First-principles data

Crystal, Space group, Case, Method, Remark, Result
wurtzite AlN, P6_3mc, "S_N-S_N, most stable geometry for each charge state", hybrid DFT (HSE06), not checked against measurements, "V_rel (q = -1, E_F = VBM) 31.7 Å^3; relaxation volume of the defect with charge -1, electron chemical potential at the CBM 24.7 Å^3; sensitivity of the defect formation energy to biaxial tensile strain in the (001) plane, charge state -1, electron chemical potential at the VBM -633 meV/%; rate of change of the formation energy with uniaxial-stress tensile strain along [100], q = -1, Fermi energy at the valence band edge, lowest value over orientations -241 meV/%; upper limit over orientations of the formation energy vs. tensile strain slope, uniaxial stress along [100], charge -1, Fermi energy at the valence band edge -192 meV/%"
monoclinic HfO2, -, "S_O-Lu_Hf, most stable geometry for each charge state", hybrid DFT (HSE06), not checked against measurements, "V_rel (q = +1, E_F = VBM) 14.2 Å^3; relaxation volume of the defect with charge +1, electron chemical potential at the CBM 14.2 Å^3; sensitivity of the defect formation energy to biaxial tensile strain in the (001) plane, charge state +1, electron chemical potential at the VBM -261 meV/%; linear coefficient of E_f(ε) for uniaxial stress in the [100] direction, ε > 0 in tension, charge state +1, ε_F at the VBM -149 meV/%"
alpha-Al2O3, R-3c, "Zn on Al's site next to interstitial Cu, in its lowest form at each charge", DFT (r2SCAN), not checked against measurements, "V_rel (q = +1, E_F = VBM) 15.2 Å^3; relaxation volume of the defect with charge +1, electron chemical potential at the CBM 23.2 Å^3"
diamond-cubic Ge, -, "point defect Au_Ge, most stable geometry for each charge state", DFT (r2SCAN), the spin is unsure, "relaxation volume ΔV_rel of the 0 charge state 4.7 Å^3; dE_f/dε for biaxial strain in the (001) plane, tension positive, q = 0 -27 meV/%; strain derivative of the defect formation energy under uniaxial tension along [110], charge state 0 -13 meV/%"
wurtzite ZnO, -, "Li_Zn-Al_Zn, most stable geometry for each charge state", hybrid DFT (HSE06), not checked against measurements, "relaxation volume ΔV_rel of the 0 charge state -6.8 Å^3; dE_f/dε for biaxial strain in the (001) plane, tension positive, q = 0 70 meV/%; dE_f/dε for uniaxial stress ∥ [100] (ε > 0 in tension, q = 0, min. over orientations) 18 meV/%; strain derivative of the defect formation energy for uniaxial stress along [100] (tensile strain positive), charge state 0, maximum over defect orientations 20 meV/%"
4H-SiC, P63mc, "Al on Si's site next to F on C's site, in its lowest form at each charge", hybrid DFT (HSE06), not checked against measurements, "relaxation volume ΔV_rel of the 0 charge state 7.0 Å^3; dE_f/dε for biaxial strain in the (001) plane, tension positive, q = 0 -71 meV/%; dE_f/dε for uniaxial stress ∥ [100] (ε > 0 in tension, q = 0, min. over orientations) -74 meV/%; strain derivative of the defect formation energy for uniaxial stress along [100] (tensile strain positive), charge state 0, maximum over defect orientations 65 meV/%"
zinc-blende ZnSe, -, "point defect Vac_Se, most stable geometry for each charge state", hybrid DFT (HSE06), not checked against measurements, "relaxation volume ΔV_rel of the 0 charge state -23.4 Å^3; dE_f/dε for biaxial strain in the (001) plane, tension positive, q = 0 77 meV/%; dE_f/dε for uniaxial stress ∥ [110] (ε > 0 in tension, q = 0, min. over orientations) 13 meV/%; strain derivative of the defect formation energy for uniaxial stress along [110] (tensile strain positive), charge state 0, maximum over defect orientations 64 meV/%"
wurtzite GaN, -, "Fe_Ga-Cd_Ga, most stable geometry for each charge state", DFT (r2SCAN), not checked against measurements, "V_rel (q = -1, E_F = VBM) 9.3 Å^3; relaxation volume of the defect with charge -1, electron chemical potential at the CBM 3.6 Å^3; sensitivity of the defect formation energy to biaxial tensile strain in the (001) plane, charge state -1, electron chemical potential at the VBM -159 meV/%; rate of change of the formation energy with uniaxial-stress tensile strain along [100], q = -1, Fermi energy at the valence band edge, lowest value over orientations -54 meV/%; upper limit over orientations of the formation energy vs. tensile strain slope, uniaxial stress along [100], charge -1, Fermi energy at the valence band edge -52 meV/%"
monoclinic ZrO2, P21/c, "La on Zr's site next to interstitial H, in its lowest form at each charge", hybrid DFT (HSE06), not checked against measurements, "relaxation volume ΔV_rel of the 0 charge state 16.7 Å^3; dE_f/dε for biaxial strain in the (001) plane, tension positive, q = 0 -271 meV/%; strain derivative of the defect formation energy under uniaxial tension along [100], charge state 0 -114 meV/%"
zircon-type HfSiO4, -, "Vac_O-C_O, in the lowest-lying minimum on its diffusion path", DFT (r2SCAN), a rival form or path lies close; not checked against measurements, "V_rel (q = -2, E_F = VBM) 5.2 Å^3; relaxation volume of the defect with charge -2, electron chemical potential at the CBM -2.7 Å^3"